Simulation summary

yttrium gold copper silicide (YAuCuSi2), (100) slab, roughly 10 angstroms thick by DFT-HSE06 → electron work function 4.22 eV
iron palladium antimonide (Fe2Pd8Sb) [C2/m, no. 12], (100) surface plane, 13.3 Å thin film by DFT-r2SCAN → electron work function 4.38 eV
strontium iridium oxide (Sr2IrO3) [Immm, no. 71] by SevenNet-0 (machine-learned potential) → Voigt–Reuss–Hill shear modulus 40.54 GPa, VRH Young's modulus 106.8 GPa, VRH Poisson's ratio 0.318, polycrystalline longitudinal elastic wave velocity vl 4.533 km/s, transverse wave speed cT in a polycrystalline solid 2.343 km/s, ΘD (elastic) 312.7 K
intermetallic Y2Pt4InAl [P-3m1, no. 164] by DFT-r2SCAN → density of states within about 0.2 eV of the Fermi energy 0.506 states/eV per atom
iron oxide (Fe5O8) [C2/m, no. 12] by r2SCAN+rVV10 → density of states within about 0.4 eV of the Fermi energy 0.263 states/eV per atom, spin polarisation of the electronic states near the Fermi level -77.13 %, maximum local spin moment 4.043 μ_B
RbAuS2O8 [P-1], neutral Au interstitial, 36-atom cell, from the pure elements by DFT-HSE06 → defect formation enthalpy ΔHf 1.57 eV
(110) intermetallic TiRuRhZn surface [F-43m, no. 216], 6.4 Å thin film by DFT (LDA) → density of states within about 0.2 eV of the Fermi energy 0.652 states/eV per atom
intermetallic WPt14Pd [P4/mmm, no. 123] by BEEF-vdW → density of states within about 0.4 eV of the Fermi energy 1.289 states/eV per atom
intermetallic CaGa4 [I4/mmm, no. 139] by DFT-r2SCAN → ΔHf -0.42 eV/atom
PdNi2 [P-3m1], (10-11) surface, 8.8 Å film by r2SCAN+rVV10 → total magnetic moment per atom 0.66 μB per atom
(010) FrSeO2F surface [P21/m, no. 11], 16.5 Å thin film by DFT-r2SCAN (remark: doubtful: the cell isn't fully relaxed) → electron affinity (EA) 2.89 eV
intermetallic La2RhAu3Zn4 [P-4m2, no. 115], neutral Zn_Au center (4-fold site), 30-site supercell, all Δμ = 0 relative to the elemental phases by PET-OMAD-S (machine-learned potential) → defect formation enthalpy ΔHf 0.60 eV
scandium telluride (Sc2Te3) [P-1, no. 2] by DFT-r2SCAN → calculated largest eigenvalue gap in the neighborhood of the Fermi level 0.479 eV, calculated HOMO-LUMO gap 0.479 eV
rubidium potassium palladium bromide (RbKPdBr4) [Pmmm, no. 47], I_Br center, substituted fraction x = 1/16 by rev-vdW-DF2 (remark: doubtful) → calculated largest eigenvalue gap in the neighborhood of the Fermi level 1.254 eV
sudovikovite (PtSe2), Ta_Pt center, substituted fraction x = 1/18 by r2SCAN+rVV10 → substitution energy -0.36 eV
(110) intermetallic SrMg2Y surface [P4/mmm, no. 123], 11.1 Å thin film by optB88-vdW → electron work function 2.28 eV